Simulation summary

| formula | symmetry | system | theory | remark | electron affinity [eV] | measured |
|---|---|---|---|---|---|---|
| beta-gallium selenide | - | two-dimensional (2D) nanosheet, 3 layers | DFT-LDA | - | 4.45 | GaSe (phase not stated): electron affinity 3.35 eV |
| Bi$_{2}$OS$_{2}$ | P4/nmm | two-dimensional (2D) nanosheet, 2 layers | PBE+D3(BJ) | - | 4.36 | - |
| AsP | - | two-dimensional (2D) nanosheet | DFT (PBEsol) | - | 4.00 | - |
| YLuN$_{2}$ | P4/mmm | (110) facet, 9.5 Å film | HSE06 hybrid DFT | - | 2.58 | - |
| Sr$_{2}$FeH$_{6}$ | Fm$\bar{3}$m | (111) facet, 12.9 Å film | DFT (PBE) | doubtful | 1.24 | - |
| GeBiSbTe4 | R3m | two-dimensional (2D) nanosheet, 1-layer-thick film | LAK | doubtful | 3.96 | - |
| W$_{2}$MoTe$_{2}$SSe$_{3}$ | - | two-dimensional (2D) nanosheet | DFT (PBE) | doubtful | 3.58 | - |
| PbBrI | R3m | sheet, 2 layers | DFT-LDA | doubtful | 4.27 | - |
| Sb$_{2}$Ge$_{3}$O$_{9}$ | - | Al substituting for Ge in a sheet, 1 in 6 | PBEsol+D3 | - | 5.78 | - |
| wurtzite mercury telluride | P6$_{3}$mc | (10$\bar{1}$0) facet, 12.0 Å film | DFT (PBEsol) | - | 4.46 | HgTe (F-43m): electron affinity 5.5 eV |
| GaVC2 | R3m | (11-20) surface, 6.6 Å film | DFT (PBEsol) | - | 3.91 | - |
| SnCSi$_{6}$ | R3m | (11$\bar{2}$0) facet, 3.8 Å film | DFT (PBE) | - | 4.49 | - |
| Cd$_{2}$Hg$_{3}$ZnTe$_{6}$ | Cm | (010) facet, 20.2 Å film | WC | - | 4.07 | - |
| MgCdTe$_{2}$ | P3m1 | (11$\bar{2}$0) facet, 4.6 Å film | DFT (PBEsol) | - | 3.22 | - |
| matlockite (PbFCl) | - | (100) facet, 6.0 Å film | DFT (PBE) | - | 3.05 | - |
| In$_{2}$GaSb$_{3}$ | P3m1 | (11$\bar{2}$0) facet, 9.0 Å film | DFT (PBE) | - | 3.67 | - |
| BiSbSe$_{3}$ | - | two-dimensional (2D) nanosheet | DFT (PBEsol) | - | 5.03 | - |
| Li$_{2}$CrO$_{3}$ | C2/c | (001) facet, 7.0 Å film | DFT (PBE) | - | 3.54 | - |
| SnSiO$_{4}$ | P$\bar{4}$2$_{1}$m | (100) facet, 6.8 Å film | DFT (PBE) | - | 5.69 | - |
| GaAl$_{4}$P$_{2}$Sb$_{3}$ | R3m | (11$\bar{2}$0) facet, 6.2 Å film | PBE+D3 | - | 4.81 | - |
| Cd2PI | P3m1 | (11-20) surface, 10.9 Å film | HSE06@PBE | - | 3.69 | - |
| cubic potassium fluorosilicate | Fm$\bar{3}$m | (110) facet, 5.7 Å film | DFT (PBEsol) | - | 1.34 | - |
| Bi$_{4}$SSe$_{5}$ | C2/m | two-dimensional (2D) nanosheet, 1 layer | DFT-LDA | - | 5.34 | - |
| BaSeS | Cc | (010) surface, 4.9 Å film | DFT (PBE) | - | 3.57 | - |
| alpha-lithium aluminum oxide | R$\bar{3}$m | (11$\bar{2}$0) facet, 4.2 Å film | DFT (PBEsol) | - | 2.83 | - |
| Ge$_{3}$Si | P6$_{3}$mc | (10$\bar{1}$0) facet, 10.4 Å film, hydrogen-capped | HSE06@PBE | - | 3.38 | - |
| Pb$_{2}$O$_{3}$ (lead sesquioxide) | P2$_{1}$/c | (010) facet, 11.5 Å film | r2SCAN meta-GGA | - | 4.16 | - |
| V$_{2}$Cl$_{2}$FBr$_{3}$ | - | two-dimensional (2D) nanosheet | r2SCAN meta-GGA | doubtful | 5.85 | - |
| Al$_{3}$PAs$_{2}$ | P3m1 | (11$\bar{2}$0) facet, 9.9 Å film | r2SCAN meta-GGA | - | 4.48 | - |
| AlBN2 | R3m | (11-20) surface, 7.2 Å film | rev-vdW-DF2 | - | 3.16 | - |
| rock-salt AgBr | Fm-3m | (001) surface, 14.6 Å film | r2SCAN meta-GGA | - | 4.30 | AgBr (Fm-3m): electron affinity 3.5 eV |
| BeAgGaS$_{3}$ | P$\bar{1}$ | (100) facet, 9.7 Å film | DFT-LDA | - | 5.37 | - |